Calculated properties

According to RPBE ΔSCF on r2SCAN+rVV10 geometries, a surface Ti atom (bonded to 3 O, and to 2 O of the adsorbate; 0.6 Å above the adsorbate-free surface's top heavy atom) beside reacted O2 (turned into HO2 (with H from the slab, on Ti)) on fully oxygen-covered TiN(111), with the O adatoms extending the N sublattice and a third of them carrying H (coverage 1.08 per nm²) (remark: its lab check passed, but had no case like this; an idealized termination; other products may be lower) has a Ti 2p3/2 chemical shift referenced to the substrate's own Ti 2p3/2 line of 1.10 eV. According to r2SCAN+rVV10, a shorted capacitor of wurtzite GaN (0001) between B-ended ZrB2(0001) electrodes (8 cation planes thick, AlB2-type ZrB2 strained to fit the film, abrupt single-domain model, at the interface that the polarization points toward) (remark: not checked against measurements) has an interlayer spacing between the last cation layer of the film and the first electrode layer of 2.20 angstrom, a corrugation of the electrode plane nearest the film of 0.03 angstrom, a net charge of the nearer electrode half by Bader partitioning, normalised to interface area of -3.11 e/nm², a mean N Bader charge (outermost N sites of the film) of -1.59 e and a largest outward offset of the film's N from its terminal cation layer of -0.68 angstrom. At the rev-vdW-DF2 level, a layer of adsorbed PF₃ on β-Mo₂N(001) with mixed Mo/N termination (1.08 nm² cell) (remark: at best metastable in rev-vdW-DF2) shows a Φ at 0.9 adsorbates per nm² of 4.45 eV, an average net Bader charge on each adsorbate at 0.9 nm^-2 of -0.24 e, a Φ at 3.7 adsorbates per nm² of 4.84 eV, an average net Bader charge on each adsorbate at 3.7 nm^-2 of -0.24 e, a Φ at 4.6 adsorbates per nm² of 4.91 eV and an average net Bader charge on each adsorbate at 4.6 nm^-2 of -0.23 e. At the ωB97X-D3(BJ) level, gaseous Nb(NH2)⁻ (quartet, anion of: amidoniobium) shows a ZPE correction of 0.626 eV. At the r²SCAN level, Cl_O in a-InGaZnO₄ (cooling rate 270 K/ps) (at an O site originally bonded to Ga at 1.87 Å, Zn at 2.03 Å, Zn at 2.05 Å, In at 2.26 Å, Fermi level at the conduction band minimum, against ½Cl2 and ½O2) (remark: a learned potential made the glass; not checked against measurements; one site in one model; includes a lasting rearrangement of the glass) shows a ΔEf (charge +1) of 1.23 eV. According to r²SCAN, cubic (zinc blende) GaN with 18.8 cation% substitutional Be and compensating N vacancies (6.25% of N sites) (stress-free, one quasi-random Ga39Be9N45 cell) (remark: not checked against measurements) has a total energy difference with respect to the wurtzite phase of 46.9 meV per formula unit. According to harmonic transition-state theory on RPBE//rev-vdW-DF2, Al(CH₃)₃Cl(a) → Al(CH₃)₃(a) + Cl(a) on the Rh(111) facet (remark: a pose with a barely broken bond is lower; an earlier saddle may be higher; the saddle is mainly another motion than the bond's breaking; further bonds break past the saddle) has a log10 of the forward rate constant in s⁻¹ at 200 °C of 8.3, a log10 of the forward rate constant in s⁻¹ at 300 °C of 9.1 and a log10 of the forward rate constant in s⁻¹ at 400 °C of 9.7. At the one-shot HSE06 on r2SCAN+rVV10 orbitals and geometries level, a substrate-free HfO₂ film with a thickness of 6 cation layers, cut parallel to the (001) plane of the polar Pca21 crystal (polar axis c, at -3% biaxial strain, with 1 × (OH⁻ added on the positive face and H⁺ added on the negative face) per 25 Å² cell) (remark: not checked against measurements; sensitive to the arrangement of H; the k-mesh can miss a band edge) shows an ionization energy (IE) of the surface toward which the polarization points of 6.91 eV, an IP on the negative side of the polarization of 7.49 eV, a χ (P⁺ surface) of 2.29 eV, an EA of the negatively polarized surface of 2.87 eV and a calculated band gap Eg (counting any surface states) of 4.6 eV.